Calculated properties

Rb2VF4 (space group I4/mmm, No. 139), parallel (FM) spin order
functional: PBEsol+U
net magnetic moment: 0.43 μB per atom

ZnGa2Po4 (space group Ama2, No. 40)
functional: PET-MAD-S 1.6 (machine-learned potential)
transverse speed of sound in a polycrystal: 1.496 km/s
elastic Debye temperature: 154.4 K